First-principles data

HSE06 on r2SCAN geometries gives an O atom (bonded to 3 In and 1 Zn; 2.65 Å from the defect) at an O vacancy holding one H (charge +1; as H on metal; the missing O was bonded to 2 In and 2 Zn; nearest metals In at 2.2 Å, Zn at 2.3 Å, Zn at 3.2 Å, In at 3.3 Å and Ga at 3.5 Å) in amorphous InGaZnO4 of low density (5.24 g/cm³) (remark: such values missed their lab check; a learned potential made the glass; includes a lasting rearrangement of the glass; the sign means little, as η is near 1) a ¹⁷O quadrupolar coupling constant C_Q of 2.05 MHz.